Computed values

TASK on r²SCAN+rVV10 geometries gives an MFM capacitor at 0 V (ferroelectric: tetragonal P4mm BaTiO<sub>3</sub> (001), both electrodes: Pt (001)) (17 cation planes, BaO-terminated, fcc Pt strained to the film, abrupt single-domain model, Pb in place of all the outermost cations at the top interface, polarized toward the top interface) (remark: not checked against measurements) a Δ(E<sub>CBM</sub> − E<sub>F</sub>) at the top interface relative to the stoichiometric termination of -0.46 eV.

r2SCAN meta-GGA predicts that a Zn atom (bonded to 4 O at 1.91 to 2.08 Å) in amorphous In-Ga-Zn oxide (In:Ga:Zn = 1:3:6) (defect-free, quenched sample 6) (remark: such values missed their lab check; a learned potential made the glass) has a ⁶⁷Zn quadrupolar coupling constant C_Q of -22.9 MHz and an EFG asymmetry parameter η of 0.78.

harmonic transition-state theory on optB88-vdW//rev-vdW-DF2 predicts that the reaction (CH3)3CNH2* → CH3C(CH2)(CH3)NH2* + H* on Mo(110) precovered with 2.7 CH2CHCH2 per nm² (1.12 nm² cell) (remark: the same calculation in rev-vdW-DF2 missed its lab check on clean surfaces' barriers; any barrier to entering the layer is left out; may be too fast, as any rise to the separated fragments isn't counted) has a log10 of the reactive sticking probability at 300 °C, assuming no blocking by the layer of -1.5.

HSE06 hybrid DFT predicts that vanadium (V, which isn't a vacancy) on C's site in C (space group Fd-3m) (charge -1, spin 1, about Td symmetry, nucleus: C with 4 C at 1.52 to 1.54 Å, 5.06 Å from the atom with the most spin, mean of 12 alike) has an A(¹³C) principal value (smallest in magnitude) of 0.44 MHz, a ¹³C hyperfine tensor eigenvalue with the second-largest absolute value of 0.56 MHz, a largest-magnitude principal value of the ¹³C hyperfine tensor of 0.84 MHz and a core polarisation term of the ¹³C isotropic HFCC of 0.03 MHz.